First-principles data

pseudomorphic Pt overlayer on V(100), 2 ML coverage / r2SCAN+rVV10 (remark: the slab's magnetism may be an artefact) / work function: 5.67 eV / shortest distance from the first layer to substrate V: 2.52 Å / Bader charge per atom of the first layer: -0.73 e / magnitude of the top layer's Hirshfeld spin moment per atom: 0.00 μB / top layer's d-band centre relative to the Fermi level: -1.73 eV
an adlayer of Cp on Co/Si-terminated CoSi2(110), 1.21 nm² cell / rev-vdW-DF2 / work function (3.3 per nm²): 3.71 eV / mean Bader charge per adsorbate (3.3 per nm²): -1.41 e / work function (4.1 per nm²): 4.19 eV / mean Bader charge per adsorbate (4.1 per nm²): -0.84 e